{"compound": "hydroxylated wurtzite ZnO(0001) (5.6 bridging OH/nm²)", "system": "surface O atom (bonded to Mo of the adsorbate; 0.6 Å above the adsorbate-free surface's top heavy atom) beside intact adsorbed MoF6, 0.92 nm⁻² coverage", "method": "r2SCAN ΔSCF on r2SCAN+rVV10 geometries", "remark": "its lab check passed, but had no case like this; the slab has an unscreened polarization field; partly dissociated, with a bond stretched by over 18%; a bond of the surface opens; less sure, as electrons probably drifted into a level that the hole pulls down", "final-state contribution to the O 1s core-level shift relative to the substrate peak [eV]": 0.09}
{"compound": "amorphous InGaZnO4 with an amorphous SiO2 overlayer (model #2)", "system": "O atom (bonded to 2 Si at 1.62 to 1.64 Å and 1 In at 2.48 Å; 5.0 Å from the defect's centre; 0.5 Å into the amorphous SiO2 from the interface) at an O vacancy (charge 0; 2.9 Å into the amorphous SiO2 from the interface) in a stack", "method": "PBEsol ΔSCF on HSE06 geometries", "remark": "atoms' shifts narrowly missed their lab check; one small model of the interface; includes a wider rearrangement of the stack; atoms move off their sites; the carrier is trapped on other atoms nearby", "final-state term of ΔEB(O 1s) relative to the same atom in the defect-free model [eV]": 0.68}
{"compound": "Al2O3 on 4H-SiC(0001)", "system": "O atom (bonded to 3 Al at 1.74 to 1.92 Å; 2.2 Å from the defect's centre; 5.0 Å into the amorphous Al2O3 from the interface at the Si face (0001) of 4H-SiC) at an O vacancy (charge +2; 5.3 Å into the amorphous Al2O3 from the interface at the C face (000-1) of 4H-SiC) in a stack", "method": "PBEsol ΔSCF on HSE06 geometries", "remark": "atoms' shifts narrowly missed their lab check; one small model of the interface; includes a wider rearrangement of the stack", "final-state term of ΔEB(O 1s) relative to the same atom in the defect-free model [eV]": -0.05}